{"compound": "4H-carborundum", "system": "germanium–phosphorus defect pair (Ge_Si–P_Si), 4H polytype, charge state +1, first Si site: 4 C neighbours at 1.89–1.90 Å, second Si site: 4 C neighbours at 1.88–1.89 Å", "method": "r²SCAN", "remark": "such values missed their lab check", "initial-state Si 2p binding-energy shift from the perfect crystal (mean over 2 atoms 3.4 Å from the defect's centre) [eV]": 0.49, "initial-state Si 2p binding-energy shift from the perfect crystal (mean over 2 atoms 4.1 Å from the defect's centre) [eV]": 0.47, "initial-state Si 2p binding-energy shift from the perfect crystal (one atom 4.6 Å from the defect's centre) [eV]": 0.44}